Task: estimate the PBE0-D3(BJ)//ωB97X-D3(BJ) result for the reaction MoF₄(NH₂)(g) → MoF₄(g) + NH₂(g) (remark: not checked against measurements).
Answer: bond dissociation energy at 0 K 2.94 eV

Task: estimate the ωB97M-V//ωB97X-D3(BJ) result for the gas-phase dissociation SnMe3(GeH3) → SnMe2(GeH3) + CH3 (remark: not checked against measurements).
Answer: bond dissociation energy at 0 K 2.91 eV

Q: What does r2SCAN-D4//ωB97X-D3(BJ) give for the gas-phase dissociation SnHEt → SnEt + H (remark: not checked against measurements)?
A: The bond dissociation energy at 0 K is 2.54 eV.

Task: estimate the CCSD(T)//ωB97X-D3(BJ) result for the gas-phase diatomic ZnO dissociating to Zn + O (remark: not checked against measurements; the neutral has a lower form).
Answer: bond dissociation energy at 0 K 1.06 eV

Task: estimate the B2GP-PLYP-D3(BJ)//ωB97X-D3(BJ) result for the gas-phase dissociation NiCl2(OMe2) → NiCl2 + Me2O (remark: not checked against measurements).
Answer: bond dissociation energy at 0 K 1.00 eV

Task: estimate the r2SCAN-D4//ωB97X-D3(BJ) result for the gas-phase dissociation W(vinyl)F5 → WF5 + C2H3 (remark: not checked against measurements).
Answer: bond dissociation energy at 0 K 2.55 eV

Task: estimate the B2GP-PLYP-D3(BJ)//ωB97X-D3(BJ) result for the reaction MoO₂Cl₂(AsH₃)(g) → MoO₂Cl₂(g) + AsH₃(g) (remark: not checked against measurements).
Answer: bond dissociation energy at 0 K 0.22 eV

Q: What does B2GP-PLYP-D3(BJ)//ωB97X-D3(BJ) give for the gas-phase bond fission of ReOCl₃ yielding ReOCl₂ + Cl (remark: not checked against measurements)?
A: The bond dissociation energy at 0 K is 3.11 eV.

Task: estimate the CCSD(T)//ωB97X-D3(BJ) result for the reaction AsCl₂(NCO)(g) → AsCl₂(g) + NCO(g) (remark: not checked against measurements).
Answer: bond dissociation energy at 0 K 3.29 eV

Q: What does CCSD(T)//ωB97X-D3(BJ) give for the reaction HN₃(g) → N₂(g) + NH(g) (parent molecule: hydrazoic acid) (remark: not checked against measurements)?
A: The bond dissociation energy at 0 K is 0.54 eV.

Task: estimate the CCSD(T)//ωB97X-D3(BJ) result for the gas-phase dissociation LaCl2(SMe) → LaCl(SMe) + Cl (remark: not checked against measurements).
Answer: bond dissociation energy at 0 K 5.32 eV

Task: estimate the CCSD(T)//ωB97X-D3(BJ) result for the gas-phase dissociation GaMe(OAc) → Ga(OAc) + CH3 (remark: not checked against measurements).
Answer: bond dissociation energy at 0 K 1.05 eV

Q: What does r2SCAN-D4//ωB97X-D3(BJ) give for the gas-phase dissociation SnMe3(SMe) → SnMe3 + SMe (remark: not checked against measurements)?
A: The bond dissociation energy at 0 K is 2.93 eV.

Task: estimate the PBE0-D3(BJ)//ωB97X-D3(BJ) result for the gas-phase dissociation GeMe(OMe) → Ge(OMe) + CH3 (remark: not checked against measurements).
Answer: bond dissociation energy at 0 K 2.73 eV

Task: estimate the ωB97M-V//ωB97X-D3(BJ) result for the gas-phase dissociation SbH2Br → SbHBr + H (remark: not checked against measurements).
Answer: bond dissociation energy at 0 K 2.66 eV

Task: estimate the r2SCAN-D4//ωB97X-D3(BJ) result for the gas-phase dissociation CHF2CF2 → C2F4 + H (parent molecule: 1,1,2,2-tetrafluoroethyl radical) (remark: not checked against measurements).
Answer: bond dissociation energy at 0 K 2.23 eV

Task: estimate the B2GP-PLYP-D3(BJ)//ωB97X-D3(BJ) result for the gas-phase dissociation MeCpH → C6H7 (SMILES [CH2]C1=CC=CC1) + H (parent molecule: 1-methylcyclopentadiene) (remark: not checked against measurements; spin-contaminated).
Answer: bond dissociation energy at 0 K 3.48 eV

Task: estimate the CCSD(T)//ωB97X-D3(BJ) result for the gas-phase bond fission of SnHBr yielding SnH + Br (remark: not checked against measurements).
Answer: bond dissociation energy at 0 K 3.26 eV

Q: What does CCSD(T)//ωB97X-D3(BJ) give for the gas-phase bond fission of NHF yielding NF + H (remark: not checked against measurements)?
A: The bond dissociation energy at 0 K is 3.15 eV.

Q: What does B2GP-PLYP-D3(BJ)//ωB97X-D3(BJ) give for the gas-phase bond fission of AsO(OH)₂ yielding As(OH)₂ + O (remark: not checked against measurements)?
A: The bond dissociation energy at 0 K is 3.47 eV.

Q: What does ωB97M-V//ωB97X-D3(BJ) give for the gas-phase bond fission of RuO₂ yielding RuO + O (remark: not checked against measurements)?
A: The bond dissociation energy at 0 K is 5.22 eV.

Task: estimate the ωB97M-V//ωB97X-D3(BJ) result for the gas-phase bond fission of SeOCl yielding SeCl + O (remark: not checked against measurements).
Answer: bond dissociation energy at 0 K 3.84 eV

Q: What does PBE0-D3(BJ)//ωB97X-D3(BJ) give for the gas-phase dissociation RuO2(OH)2 → RuO2(OH) + OH (remark: not checked against measurements)?
A: The bond dissociation energy at 0 K is 2.77 eV.

Task: estimate the B2GP-PLYP-D3(BJ)//ωB97X-D3(BJ) result for the gas-phase dissociation In(SH) → In + SH (remark: not checked against measurements).
Answer: bond dissociation energy at 0 K 3.23 eV

Task: estimate the ωB97M-V//ωB97X-D3(BJ) result for the gas-phase bond fission of CH₃CF₂CH₃ yielding CH₃CF₂CH₂ + H (parent molecule: 2,2-difluoropropane) (remark: not checked against measurements).
Answer: bond dissociation energy at 0 K 4.44 eV

Task: estimate the r2SCAN-D4//ωB97X-D3(BJ) result for the gas-phase dissociation GeCl2(SMe2) → GeCl(SMe2) + Cl (remark: not checked against measurements).
Answer: bond dissociation energy at 0 K 4.00 eV

Q: What does CCSD(T)//ωB97X-D3(BJ) give for the unimolecular gas-phase decomposition of Ta(SH) to Ta + SH (remark: not checked against measurements; a ground state's spin is unsure; an atom's spin-orbit lowering may be too small)?
A: The bond dissociation energy at 0 K is 3.23 eV.

Q: What does B2GP-PLYP-D3(BJ)//ωB97X-D3(BJ) give for the gas-phase bond fission of CF₃CO yielding CF₂CO + F (parent molecule: trifluoroacetyl radical) (remark: not checked against measurements)?
A: The bond dissociation energy at 0 K is 3.80 eV.

Task: estimate the r2SCAN-D4//ωB97X-D3(BJ) result for the gas-phase dissociation Rh(hfac)(CO) → Rh(CO) + hfac (hfac: hexafluoroacetylacetonato) (remark: not checked against measurements).
Answer: bond dissociation energy at 0 K 3.92 eV

Task: estimate the PBE0-D3(BJ)//ωB97X-D3(BJ) result for the reaction GeCl(NH₂)₃(g) → GeCl(NH₂)₂(g) + NH₂(g) (remark: not checked against measurements).
Answer: bond dissociation energy at 0 K 3.56 eV

Q: What does B2GP-PLYP-D3(BJ)//ωB97X-D3(BJ) give for the gas-phase dissociation GaH3(NHMe2) → GaH2(NHMe2) + H (remark: not checked against measurements)?
A: The bond dissociation energy at 0 K is 3.50 eV.

Task: estimate the B2GP-PLYP-D3(BJ)//ωB97X-D3(BJ) result for the gas-phase bond fission of SeHCl yielding SeCl + H (remark: not checked against measurements).
Answer: bond dissociation energy at 0 K 2.91 eV